DFT results

- β-SiC, copper atom occupying a silicon lattice site, 3C polytype, charge -2, spin 1/2, about C1 symmetry, nucleus: C with 3 Si at 1.81 to 1.83 Å and 1 Cu at 2.02 Å, 2.02 Å from the atom with the most spin: HSE ¹³C hyperfine tensor eigenvalue with the smallest absolute value 14.4 MHz, principal ¹³C hyperfine coupling constant of intermediate magnitude 15.1 MHz, largest-magnitude principal value of the ¹³C hyperfine tensor 45.9 MHz, core polarisation term of the ¹³C isotropic HFCC -11.0 MHz